Calculated properties

Sn2MoHfSe8 in C2/m, -0.75% biaxial strain in the (010) plane by HSE06 hybrid DFT → magnetic moment 0.16 μB per atom
CoAgRu in Pmm2 by TPSS → magnetic moment 0.67 μB per atom
NiPt2Sc in I4/mmm by rev-vdW-DF2 → magnetic moment 0.13 μB per atom
GdOH in R-3m, +3% biaxial strain in the (0001) plane, other dimensions held by DFT (PBEsol) → magnetic moment 2.33 μB per atom
tetragonal molybdenum(IV) oxide, +1.5% biaxial strain in the (110) plane by DFT-LDA (remark: doubtful: the run may have ended in a false, metastable or unconverged electronic or spin state) → magnetic moment 0.00 μB per atom
VHf2TiO8 in C222, -1% biaxial strain in the (100) plane by HSE12 → magnetic moment 0.08 μB per atom
CrCuSrS3 in Cmcm, spins 120° spiral by PBEsol+U → magnetic moment 0.00 μB per atom
MnSe (manganese monoselenide) in P-3m1 by HSE06 hybrid DFT (remark: not the ground state) → magnetic moment 2.31 μB per atom
GdCoSn2 in Cmmm by r2SCAN meta-GGA → magnetic moment 1.77 μB per atom
Ba2CuSi2O7 in P-421m by AK13 → magnetic moment 0.08 μB per atom
Y2CoNi4Sn3 in P-4m2 by optB88-vdW (remark: doubtful) → magnetic moment 0.18 μB per atom
PbSnFe in Ima2, spins ferromagnetic by HSE06 hybrid DFT → magnetic moment 0.91 μB per atom